Calculated properties

gaseous SnFCl3⁺, doublet, cation of: trichlorofluorotin
functional: ωB97X-D3(BJ)
largest Cl-Sn-F angle: 118 degrees